Simulation summary

Sc4SnC2Se (No. 187)
functional: MACE-MPA-0 (machine-learned potential)
bulk modulus: 93 GPa

Mg3ZnY2Si4 (Fmmm)
functional: HSE06
bulk modulus: 77 GPa

RhIn2 (Fm-3m)
functional: BEEF-vdW
bulk modulus: 83 GPa

Sc4TiVPt6 (No. 12)
functional: PBEsol
bulk modulus: 161 GPa

Sc2SbS (No. 187)
functional: PBEsol
bulk modulus: 82 GPa

CaRhSn3 (No. 107)
functional: PET-OMAD-S (machine-learned potential)
bulk modulus: 69 GPa

Zn2CdHg3O6 (No. 1)
functional: MACE-MPA-0+D3(BJ) (machine-learned potential)
bulk modulus: 101 GPa

CaSF (No. 12)
functional: PET-MAD-S 1.6 (machine-learned potential)
bulk modulus: 64 GPa

W8AlB3 (No. 89)
functional: PET-OMat-S (machine-learned potential)
bulk modulus: 288 GPa

Zr2ZnAl (No. 123)
functional: PBEsol
bulk modulus: 111 GPa

SnGe4C (P3m1)
functional: LDA
bulk modulus: 78 GPa

Hg4ZnSeTe4 (No. 160)
functional: PET-OMAD-S (machine-learned potential)
bulk modulus: 43 GPa

Ca2Ni3P4 (No. 115)
functional: PET-OMat-S (machine-learned potential)
bulk modulus: 106 GPa

CoRh3Sn8 (No. 89)
functional: MACE-MPA-0 (machine-learned potential)
bulk modulus: 109 GPa

fluorite CdF2 (Fm-3m)
functional: AFQMC
bulk modulus: 116 GPa
lab value: bulk modulus = 105.4 GPa (adiabatic)

pyrite-type MgSe2
functional: PBEsol
bulk modulus: 55 GPa

InAlPSb (P2221)
functional: r2SCAN
bulk modulus: 62 GPa

Y3CuGa2Al3 (No. 189)
functional: PBEsol
bulk modulus: 87 GPa

BiTeH (P-1)
functional: rVV10
bulk modulus: 19 GPa

BaSrZn4 (P6/mmm)
functional: PET-OMat-S (machine-learned potential)
bulk modulus: 30 GPa

TaVNi6 (Cmmm)
functional: PBEsol
bulk modulus: 243 GPa

Ga6AsSb5 (No. 25)
functional: PET-MAD-S 1.6 (machine-learned potential)
bulk modulus: 51 GPa

VWIrCu (Pmmm)
functional: HSE06
bulk modulus: 275 GPa

La3In2 (No. 71)
functional: BLYP
remark: doubtful: it relaxed to a cell whose proportions differ from the given one's by over 8%
bulk modulus: 36 GPa

Co2Ag3 (No. 166)
functional: EAM (force field)
bulk modulus: 143 GPa

In2AlGaSe4 (No. 5)
functional: PBEsol
bulk modulus: 9 GPa

In2Ga2AsSb3 (No. 115)
functional: PBEsol
bulk modulus: 50 GPa

TiW2NbC2 (No. 6)
functional: PBEsol
bulk modulus: 266 GPa

La6Al2O (No. 225)
functional: HSE06
bulk modulus: 45 GPa

TaNb5N6 (No. 187)
functional: PBEsol
bulk modulus: 346 GPa

Mg4ZnS5 (I-4m2)
functional: PET-OMat-S (machine-learned potential)
bulk modulus: 57 GPa

In3Ga3S3Te2Se (P31m)
functional: PBEsol+D3(BJ)
bulk modulus: 35 GPa